First-principles data

As2S2Se (Immm) was studied in r2SCAN, where its density equals 4.458 g/cm³, its mean distance to the nearest neighbour equals 2.570 Å, its lattice constant a equals 3.695 Å, its lattice constant b equals 5.117 Å, its lattice constant c equals 11.54 Å and its mean distance from the As site to its 6 nearest neighbours equals 2.593 Å.
Cu3AgMo2Nb2 (P4mm) was studied in r2SCAN, where its lattice constant a equals 3.270 Å, its lattice constant c equals 11.40 Å, its density equals 9.209 g/cm³, its mean distance to the nearest neighbour equals 2.646 Å, its shortest distance from Mo to its first shell of neighbours equals 2.622 Å and its longest distance from Mo to its first shell of neighbours equals 3.270 Å.
Within WC, HgAg2SiS4 (Pmn21) (-3% biaxial strain in the (001) plane) is found to have a theoretical smallest direct gap of 0.479 eV.
RbBrF (I4/mmm) was studied in PBEsol, where its hole mass (harmonic mean over directions) equals 2.084 m_e, its shear modulus (Hill average) equals 8.55 GPa, its Young's modulus (Hill average) equals 22.64 GPa, its elastic constant C11 equals 31.36 GPa and its elastic constant C12 equals 12.59 GPa.
Ga2Sc3In2P7 (I4mm) was studied in HSE06, where its theoretical band gap equals 0.00 eV.
Mo6Co (R-3m) (at 1.5 GPa) was studied in HSE06, where its theoretical band gap equals 0.00 eV.
Within HSE06, ordered Cd0.4Zn0.6S0.6Te0.4 (R3m) is found to have a formation energy of -0.72 eV per atom.
NbZrF6 (Fm-3m) was studied in PBEsol, where its volume equals 17.6 Å³ per atom.